Simulation summary

When nitrogen incorporated interstitially at the coincidence phase boundary between Si-terminated, (111)-oriented CoSi2 and (0001)-oriented titanium (A = 0.86 nm² per solute, coincidence lattice of 7:12 surface meshes, azimuthal rotation 10.9°, Ti strained by -2.2% and -2.2%) is calculated with r2SCAN (remark: not checked against measurements; an idealized interface, with no sites tried inside the Ti; the partner has distorted; it has slipped into the other material's first layer; the host has moments that may be an artifact; the interface was relaxed in a higher electronic state), the segregation energy from its most stable form, which pushes one Co off its site into an interstice, in bulk CoSi2 (negative if bound) (most stable site) is -5.45 eV.